Calculated properties

monoclinic Ag2As2O7 [C2/m] was studied in r2SCAN, where its formation energy per atom equals -0.86 eV/atom.
Rh3Au2Bi8 [Cmmm] was studied in r2SCAN+rVV10, where its formation energy per atom equals -0.02 eV/atom.
Within r2SCAN, orthorhombic Fe2Ga3Y [Cmcm] is found to have a formation energy per atom of -0.32 eV/atom.
orthorhombic BC3La3 [Cmcm] was studied in r2SCAN, where its formation energy per atom equals -0.36 eV/atom.
Fe2Co3Ni [Cmmm] was studied in r2SCAN, where its formation energy per atom equals -0.10 eV/atom.
Within r2SCAN, orthorhombic B2FeW [Pnma] is found to have a formation energy per atom of -0.24 eV/atom.
trigonal Se2Ta3Te4 [P3m1] was studied in r2SCAN+rVV10, where its formation energy per atom equals -0.55 eV/atom.
monoclinic Ca2NbO6Y [Pc] was studied in r2SCAN, where its formation energy per atom equals -3.38 eV/atom.
Within r2SCAN, monoclinic AuKO8S2 [C2/c] is found to have a formation energy per atom of -1.33 eV/atom.
Within r2SCAN, trigonal AlGa2Ni2 [P-3m1] is found to have a formation energy per atom of -0.51 eV/atom.
orthorhombic N6NbTh3 [Cmc2_1] was studied in r2SCAN, where its formation energy per atom equals -1.59 eV/atom.
Mg2Pd4SnBi [R-3m] was studied in r2SCAN, where its formation energy per atom equals -0.56 eV/atom.
Zr3Cu2Zn [P4/mmm] was studied in r2SCAN, where its formation energy per atom equals -0.17 eV/atom.
orthorhombic Ba2Ca3 [Cmce] was studied in r2SCAN, where its formation energy per atom equals 0.06 eV/atom.
Within r2SCAN, monoclinic AuCu2Zn2 [C2/m] is found to have a formation energy per atom of -0.14 eV/atom.
orthorhombic Be2CdZr2 [Cmmm] was studied in r2SCAN, where its formation energy per atom equals -0.20 eV/atom.